DFT results

| crystal | system | theory | remark | d$_{min}$(Cl_ads-Hf_surf) [Å] | d$_{min}$(Si_ads-O_surf) [Å] | largest change in Si-Cl bond length on adsorption [Å] | largest Si-Si bond length change, adsorbed minus free molecule [Å] |
|---|---|---|---|---|---|---|---|
| Si2Cl6 adsorbed on fluorinated monoclinic HfO2(001), with 7.6 bridging F per nm² | coverage 0.95 per nm², intact | r2SCAN+rVV10 | partly dissociated, with a bond stretched by over 18%; one of several forms of this termination; the surface is metastable, as it has a lower form | 2.52 | 1.66 | 0.502 | 0.042 |